DFT results

crystal & symmetry & functional & D(EF) [per eV per atom] \\
\hline
Au2AgSb (gold silver antimonide) & Pmc2_1 & r²SCAN & 0.33 \\
Zr-Pd-Zn compound ZrPd5Zn & P4/mmm & r²SCAN & 0.36 \\
Ca2PtGe2 & C2/m & r²SCAN & 0.32 \\
ScMgAu2Si2 (scandium magnesium gold silicide) & P-6m2 & r²SCAN & 0.30 \\
La2Ni2Ga & Immm & r²SCAN & 0.70 \\
CaCoGe3 (calcium cobalt germanide) & I4mm & r²SCAN & 0.36 \\
Sr-Ni-Pt-Sn compound Sr2NiPt4Sn3 & P-4m2 & r²SCAN & 0.50 \\
W-Pt-Zn compound WPt5Zn4 & P4/mmm & r²SCAN & 0.28 \\
SnVTe4 (tin vanadium telluride) & C2/m & r²SCAN+rVV10 & 0.46 \\
Fe2Co3Si (iron cobalt silicide) & Cmmm & r²SCAN & 0.29 \\
Mg-Ni-Pt compound Mg4NiPt2 & R-3m & r²SCAN & 0.37 \\
Sr2Pd4In3Ge (strontium palladium indium germanide) & P-4m2 & r²SCAN & 0.47 \\
Sr-Pd-In compound SrPd2In5 & Immm & r²SCAN & 0.28 \\
Ca-Zn-Bi compound Ca3Zn2Bi4 & C2/m & r²SCAN+rVV10 & 0.23 \\
Ca-Pd-In compound CaPd2In5 & Immm & r²SCAN & 0.31 \\
La2MgSb2 & P4/mbm & r²SCAN+rVV10 & 0.14 \\
Ca2Ni4PtAs3 (calcium nickel platinum arsenide) & P-4m2 & r²SCAN & 0.70 \\
MnRhSi (manganese rhodium silicide) & Ima2 & r²SCAN & 0.29 \\
Y5Pd2As & I4/mcm & r²SCAN & 0.53 \\
Hf-Ti-Mn compound HfTi3Mn2 & P4/mmm & r²SCAN & 1.25 \\
Nb-Mo compound Nb3Mo7 & C2/m & r²SCAN & 0.47 \\
Ca-Ag-In compound Ca4Ag3In & R-3m & r²SCAN & 0.44 \\
Pd4AuHgAs (palladium gold mercury arsenide) & P4/mmm & r²SCAN & 0.20 \\
Fe-Co compound Fe3Co & Pmma & r²SCAN & 0.33 \\
La-Pd-Cu-Ga compound LaPd2CuGa2 & Cmmm & r²SCAN & 0.64 \\
La6CuSb2 & P-62m & r²SCAN+rVV10 & 0.79 \\
Ag5SeF4 & I4/m & r²SCAN & 0.47 \\
LaNiAs2 (lanthanum nickel arsenide) & P4/nmm & r²SCAN & 0.83 \\
Ca2NiRhGe4 (calcium nickel rhodium germanide) & Amm2 & r²SCAN & 0.37 \\
Pt2AgIn & P4/mmm & r²SCAN & 0.25 \\
Cu-Al compound CuAl3 & Pnma & r²SCAN & 0.30 \\
Li2BaMg2Si2 & R-3m & r²SCAN & 0.058 \\